Simulation summary

Calculations on interstitial H near the a-HfO₂/a-InGa₃Zn₂O₈ interface (within amorphous InGa₃Zn₂O₈, 1.4 Å off interface 1, attached to 1 O in charge state q = +1, to 1 In and 1 Zn in charge state q = -1) with HSE06 (remark: one site in one model; a metastable level; includes a wider rearrangement of the stack; this method missed its lab check) yield a transition level above valence band of amorphous InGa3Zn2O8 (0/-1) of 1.62 eV, a transition level below conduction band of amorphous InGa3Zn2O8 (0/-1) of 1.24 eV, a transition level above valence band of amorphous HfO2 (0/-1) of 1.10 eV and a transition level below conduction band of amorphous HfO2 (0/-1) of 4.46 eV.

With TASK, we obtain for O vacancy in the vicinity of the a-InGa₃Zn₂O₈/a-Al₂O₃ interface (depth in a-InGa₃Zn₂O₈ = 4.9 Å, relative to interface 1) (remark: one site in one model; the glass itself may hold the carrier; a lower structure may be missing; the same calculation in HSE06 missed its lab check) a transition level above valence band of amorphous InGa3Zn2O8 (+2/0) of 2.02 eV.